{"compound": "TaRh2Al intermetallic", "space_group": "Fm-3m, #225", "method": "WC", "volume [Å³/atom]": 15}